Compound	Space group	System	Method	Result
Rh6PdPt	Cmmm	-	hybrid DFT (HSE06)	density of states within about 0.2 eV of the Fermi energy 1.021 states/eV per atom
Ga4AlN2As3	R3m	P = 10 GPa	DFT (PBEsol)	density of states within about 0.2 eV of the Fermi energy 0.094 states/eV per atom
Zr4FeCu3	P4/mmm	-	DFT (PBEsol)	density of states within about 0.2 eV of the Fermi energy 1.084 states/eV per atom; spin polarization near EF 8.22 %; Hill-averaged shear modulus GH 32.55 GPa; VRH-averaged elastic modulus E 90.43 GPa; elastic stiffness constant C11 169.6 GPa; elastic stiffness constant C12 116.4 GPa
HfTaW2Ge2	P4mm	on the lattice of HfTaV2Ge2	LAK	density of states within about 0.2 eV of the Fermi energy 0.492 states/eV per atom
PtAg6	I4/mmm	on the lattice of NiAg6	hybrid DFT (HSE06)	density of states within about 0.2 eV of the Fermi energy 0.231 states/eV per atom
Y3RuGa3Ge2	P-62m	-	optB86b-vdW	density of states within about 0.2 eV of the Fermi energy 0.365 states/eV per atom
Ti2Ni4InGa	P4/mmm	-	DFT (LDA)	density of states within about 0.2 eV of the Fermi energy 0.992 states/eV per atom
Ga3AlBSb5	R3m	+1% equibiaxial strain in (0001)	DFT (LDA)	density of states within about 0.2 eV of the Fermi energy 0.039 states/eV per atom